First-principles data

When Ca₄Cl₅F₃ (Pm, #6) is calculated with DFT (LDA) (remark: doubtful: it includes the strain energy of another functional's geometry), the ΔE_mix vs. Pnma CaF₂ and Pnma CaCl₂ is 39.28 meV atom⁻¹.